First-principles data

[harmonic transition-state theory on r2SCAN+rVV10//rev-vdW-DF2] the reaction RhCp(CO)2* + O* → Rh(cyclo[CCHCHCHCH])(CO)2* + OH* on Rh(111) precovered with 5.1 O per nm², 1.57 nm² cell (remark: the same calculation in rev-vdW-DF2 missed its lab check on clean surfaces' barriers; the slab's lower magnetic state isn't used; may be too fast, as any rise to the separated fragments isn't counted): log10 k_fwd (s⁻¹ per site, unit coverages) at 200 °C = -3.3, log10 k_fwd (s⁻¹ per site, unit coverages) at 300 °C = -0.5, log10 k_fwd (s⁻¹ per site, unit coverages) at 400 °C = 1.5
[harmonic transition-state theory on rev-vdW-DF2] decomposition of surface-bound AlF3 to surface-bound AlF2 and fluorine adatom on Mo(110) (remark: this method missed its lab check on barriers): log10 of the forward rate constant in s⁻¹ at 200 °C = 7.7, log10 of the forward rate constant in s⁻¹ at 300 °C = 8.6, log10 of the forward rate constant in s⁻¹ at 400 °C = 9.3, log10(k_rev/s⁻¹) at 300 °C, per site at unit coverages = 11.7, log10 of the fraction of gas-phase collisions with the surface that lead to reaction at 300 °C = 0.0
[harmonic transition-state theory on r2SCAN+rVV10//rev-vdW-DF2] (CH3)2NNH2(ads) → N(CH3)2(ads) + NH2(ads) on W(110) (remark: the same calculation in rev-vdW-DF2 missed its lab check on barriers): log10 of the forward rate constant in s⁻¹ at 200 °C = 9.8, log10 of the forward rate constant in s⁻¹ at 300 °C = 10.4, log10 of the forward rate constant in s⁻¹ at 400 °C = 10.9, log10(k_rev/s⁻¹) at 300 °C, per site at unit coverages = -12.7, log10 of the fraction of gas-phase collisions with the surface that lead to reaction at 300 °C = 0.0
[harmonic transition-state theory on rev-vdW-DF2] Rh(PF3)3* dissociation into Rh(PF3)2* and PF3* on the Al/Rh-terminated RhAl(110) surface (remark: this method missed its lab check on barriers): log10 of the forward rate constant in s⁻¹ at 200 °C = 6.3, log10 of the forward rate constant in s⁻¹ at 300 °C = 7.4, log10 of the forward rate constant in s⁻¹ at 400 °C = 8.1, log10(k_rev/s⁻¹) at 300 °C, per site at unit coverages = 0.7
[harmonic transition-state theory on rev-vdW-DF2] the reaction Ru(C2H5)(CO)* → Ru(C2H5)* + CO* on Ru(10-11) (remark: this method missed its lab check on barriers): log10 of the forward rate constant in s⁻¹ at 200 °C = 12.1, log10 of the forward rate constant in s⁻¹ at 300 °C = 12.3, log10 of the forward rate constant in s⁻¹ at 400 °C = 12.5, log10(k_rev/s⁻¹) at 300 °C, per site at unit coverages = 8.8
[harmonic transition-state theory on rev-vdW-DF2] reaction Ti(CH3CH(CH3)O)(CH3C(CH3)O)* → Ti(CH3CH(CH3)O)* + CH3C(CH3)O* on Al-terminated γ-TiAl(110) (remark: this method missed its lab check on barriers): log10 of the forward rate constant in s⁻¹ at 200 °C = -3.9, log10 of the forward rate constant in s⁻¹ at 300 °C = -1.0, log10 of the forward rate constant in s⁻¹ at 400 °C = 1.1, log10(k_rev/s⁻¹) at 300 °C, per site at unit coverages = 4.5
[harmonic transition-state theory on r2SCAN+rVV10//rev-vdW-DF2] loss of one H atom from adsorbed NH2N to the N/Ti-terminated TiN(100) surface, leaving NHN* and H* (remark: the same calculation in rev-vdW-DF2 missed its lab check on barriers): log10 of the forward rate constant in s⁻¹ at 200 °C = 3.0, log10 of the forward rate constant in s⁻¹ at 300 °C = 4.7, log10 of the forward rate constant in s⁻¹ at 400 °C = 5.9, log10(k_rev/s⁻¹) at 300 °C, per site at unit coverages = 5.1
[harmonic transition-state theory on RPBE//rev-vdW-DF2] decomposition of surface-bound C2H4 to surface-bound CH2CH and hydrogen adatom on Cu(111) (remark: the reactant is unbound in this method, so this means little): log10 of the forward rate constant in s⁻¹ at 200 °C = -2.3, log10 of the forward rate constant in s⁻¹ at 300 °C = 0.3, log10 of the forward rate constant in s⁻¹ at 400 °C = 2.2
[harmonic transition-state theory on r2SCAN+rVV10//rev-vdW-DF2] the reaction HCHO* → CH2* + O* on Al-terminated Al3Ti(110) (remark: the same calculation in rev-vdW-DF2 missed its lab check on barriers): log10 of the forward rate constant in s⁻¹ at 200 °C = 9.5, log10 of the forward rate constant in s⁻¹ at 300 °C = 10.2, log10 of the forward rate constant in s⁻¹ at 400 °C = 10.7, log10(k_rev/s⁻¹) at 300 °C, per site at unit coverages = -7.6, log10 of the fraction of gas-phase collisions with the surface that lead to reaction at 300 °C = 0.0
[harmonic transition-state theory on optB88-vdW//rev-vdW-DF2] dissociation of adsorbed CHC into C2* and H* on Al-terminated Al3Ta(110) (remark: the same calculation in rev-vdW-DF2 missed its lab check on barriers): log10 of the forward rate constant in s⁻¹ at 200 °C = 4.7, log10 of the forward rate constant in s⁻¹ at 300 °C = 6.2, log10 of the forward rate constant in s⁻¹ at 400 °C = 7.3, log10(k_rev/s⁻¹) at 300 °C, per site at unit coverages = 11.3
[harmonic transition-state theory on rev-vdW-DF2] elementary step C2H6* → C2H5* + H* on the Ru/Si-terminated (110) surface of RuSi in the CsCl structure type (remark: this method missed its lab check on barriers): log10 of the forward rate constant in s⁻¹ at 200 °C = 2.2, log10 of the forward rate constant in s⁻¹ at 300 °C = 3.8, log10 of the forward rate constant in s⁻¹ at 400 °C = 5.0, log10(k_rev/s⁻¹) at 300 °C, per site at unit coverages = 8.8, log10 of the fraction of gas-phase collisions with the surface that lead to reaction at 300 °C = -8.4
[harmonic transition-state theory on optB88-vdW//rev-vdW-DF2] dissociation of adsorbed SiH3N(CH3)2 into SiH2N(CH3)2* and H* on Si-terminated Mo3Si(110) (remark: the same calculation in rev-vdW-DF2 missed its lab check on barriers): log10 of the forward rate constant in s⁻¹ at 200 °C = 10.5, log10 of the forward rate constant in s⁻¹ at 300 °C = 11.0, log10 of the forward rate constant in s⁻¹ at 400 °C = 11.4, log10 of the fraction of gas-phase collisions with the surface that lead to reaction at 300 °C = 0.0